Computed values

According to rev-vdW-DF2, OH on the methylcyclopentadienyl-modified Ir(111) slab (initial MeCp surface density 1.9 per nm²) (slab cell with a surface area of 1.61 nm²) has a shortest bond from adsorbate O to surface Ir of 2.03 Å and a O-H bond length within the adsorbate of 0.98 Å.